Calculated properties

WC gives delta′-dititanium nitride (-1.6% equibiaxial strain in (001)) a density of states within about 0.2 eV of the Fermi level of 0.388 states/eV per atom.